Within DFT (r2SCAN), hexagonal NiFe (11-20) (#187) (film 4.9 angstroms in thickness) (remark: doubtful) is found to have a D(E) averaged from about 0.2 eV below to about 0.2 eV above EF of 0.651 states/eV per atom and a spin polarization near the Fermi level of -50.83 %.
monoclinic ordered W0.5Mo0.5Si2 (100) (#12) (film 3.9 angstroms in thickness) was studied in RPBE, where its D(E) averaged from about 0.2 eV below to about 0.2 eV above EF equals 1.069 states/eV per atom.